DFT results

Formula & Space group & System & Method & Remark & Result \\
\hline
BaCuSiTe$_{3}$ & Pc & - & r²SCAN & - & shear modulus 13 GPa; Young's modulus 33 GPa \\
Co$_{4}$RbSb$_{12}$ & Im-3 & - & r2SCAN+rVV10 & - & volume 22 Å³/atom \\
MnTa & Pm-3m & (210)-oriented surface, no spin & r²SCAN & - & surface energy 3.7 J/m2 \\
Th2Pd & I4/mcm & - & r²SCAN & - & bulk modulus 86 GPa \\
CuNaTe & P6$_{3}$/mmc & - & r²SCAN & - & magnetic moment 0.0 μB/atom \\
B$_{4}$Mn$_{3}$W & Pm & (101)-oriented surface & r²SCAN & - & surface energy 2.8 J/m2 \\
AuGeTe & Pbcn & - & r2SCAN+D4 & - & density 8.38 g/cm³; energy above competing phases -40 meV/atom \\
GeHf$_{24}$O$_{64}$Si$_{7}$ & P-42m & - & r²SCAN & - & magnetic moment 0.0 μB/atom \\
Al$_{2}$InN$_{3}$ & Cmc2$_{1}$ & - & the Wannier-Mott model (on r2SCAN's masses and permittivity) & by the Wannier-Mott model & theoretical binding energy of the exciton that the optical gap counts 0.10 eV \\
Nb$_{3}$O$_{24}$Sc$_{11}$ & P1 & - & r²SCAN & - & magnetic moment 0.0 μB/atom \\
BiNb$_{5}$ & Cmmm & - & r²SCAN & - & density 9.80 g/cm³; energy above competing phases 55 meV/atom; cohesive energy 5.72 eV/atom; states at Fermi level 0.76 per eV per atom \\
calcium-ferrite-type CaGa$_{2}$O$_{4}$ & Pnma & (101)-oriented surface & r2SCAN+rVV10 & - & semilocal ionisation energy 7.69 eV; semilocal electron affinity 3.59 eV \\
Al$_{9}$Mn$_{3}$Sr & C2/m & - & r²SCAN & - & magnetic moment 0.0 μB/atom \\
As$_{4}$Ga$_{4}$HgSe & R3m & - & r2SCAN+rVV10 & - & formation energy -0.4 eV/atom \\
Nb$_{4}$Si$_{3}$V & I4/mcm & - & r²SCAN & - & shear modulus 135 GPa; Young's modulus 333 GPa \\
Co$_{4}$Ga$_{3}$Ti & I4/mmm & - & r²SCAN & - & largest atomic moment 0.96 μB; magnetisation 0.00 T; size of the spin polarisation at Fermi level 0.00 %; lead of parallel spins over the best other order -40 meV per magnetic atom \\
MnNbO$_{4}$ & P-1 & - & HSE06 & - & theoretical band gap 2.7 eV \\
Sc2MoO6 & P42/mnm & - & r2SCAN+U & - & electron mass in the lightest direction 1.47 mₑ; electron mass in the heaviest direction 4.77 mₑ; electrons' distance to the next band at their edge 0.13 eV; electrons' least distance to the next band, among the states near their edge 0.12 eV; distance from the electrons' edge to the other spin's 0.00 eV; hole mass in the lightest direction 2.02 mₑ \\
Ba$_{3}$O$_{6}$Y$_{2}$ & I4/mmm & - & r²SCAN & - & surface energy of the lowest termination of (001) 0.666 J/m² \\
SSnTe & P2$_{1}$/c & - & r2SCAN+rVV10 & - & theoretical band gap 1.2 eV \\
Bi$_{2}$BrTe & R-3m & - & r2SCAN+rVV10 & - & formation energy -0.4 eV/atom \\
Cu4SnGe & P-6m2 & - & r²SCAN & - & volume 15 Å³/atom \\
BiScO4 & I41md & - & HSE06 & - & theoretical band gap 1.4 eV \\
8H-zinc sulfide & - & - & r2SCAN+U, scaled to measurement & - & energy of Mn²⁺'s emission from r2SCAN+U 2.20 eV \\